Calculated properties

## Ni4ZnGa in C2/m, no. 12
r2SCAN results
hyperbolic bandwidth: 0.00 eV
average interband contribution to Im(ε) in the 800–2500 nm range: 33

## CaNiIn in Pnma, no. 62
r2SCAN results
hyperbolic bandwidth: 0.00 eV
average interband contribution to Im(ε) in the 800–2500 nm range: 36

## TiNb6Pt in Amm2
r2SCAN results
hyperbolic bandwidth: 0.00 eV
average interband contribution to Im(ε) in the 800–2500 nm range: 71

## La6AuS5 in C2/m
r2SCAN+rVV10 results
hyperbolic bandwidth: 0.00 eV
average interband contribution to Im(ε) in the 800–2500 nm range: 34

## BaSrRh2Ge2 in P4mm, no. 99
r2SCAN+rVV10 results
hyperbolic bandwidth: 0.00 eV
average interband contribution to Im(ε) in the 800–2500 nm range: 20

## HfTa5Nb6 in Immm, no. 71
r2SCAN results
hyperbolic bandwidth: 0.00 eV
average interband contribution to Im(ε) in the 800–2500 nm range: 26

## SrSc2Pd3 in P4/mmm
r2SCAN results
hyperbolic bandwidth: 0.00 eV
average interband contribution to Im(ε) in the 800–2500 nm range: 23

## Mg3Rh2PdSn3 in P-62m, no. 189
r2SCAN results
hyperbolic bandwidth: 0.00 eV
average interband contribution to Im(ε) in the 800–2500 nm range: 38

## Pd3BiSe in Imma, no. 74
r2SCAN results
hyperbolic bandwidth: 0.00 eV
average interband contribution to Im(ε) in the 800–2500 nm range: 40

## Mg2Sn3 in Imma, no. 74
r2SCAN results
hyperbolic bandwidth: 0.00 eV
average interband contribution to Im(ε) in the 800–2500 nm range: 44

## Ca2NiZn in Amm2, no. 38
r2SCAN results
hyperbolic bandwidth: 0.00 eV
average interband contribution to Im(ε) in the 800–2500 nm range: 29

## Ca3AgGa in Cmcm
r2SCAN results
hyperbolic bandwidth: 0.00 eV
average interband contribution to Im(ε) in the 800–2500 nm range: 29

## Ti5ZnAl2 in I4/mmm
r2SCAN results
hyperbolic bandwidth: 0.00 eV
average interband contribution to Im(ε) in the 800–2500 nm range: 49

## Mg2Rh3Ga2 in C2/m, no. 12
r2SCAN results
hyperbolic bandwidth: 0.00 eV
average interband contribution to Im(ε) in the 800–2500 nm range: 30

## NiPt5Zn6 in P2/m
r2SCAN results
hyperbolic bandwidth: 0.00 eV
average interband contribution to Im(ε) in the 800–2500 nm range: 16

## Sc6Cu5 in Immm, no. 71
r2SCAN results
hyperbolic bandwidth: 0.00 eV
average interband contribution to Im(ε) in the 800–2500 nm range: 40